First-principles data

Compound	Symmetry	Functional	Formation energy [eV/atom]
rhombohedral Hf6Zn7	#166	DFT (PBEsol)	-0.22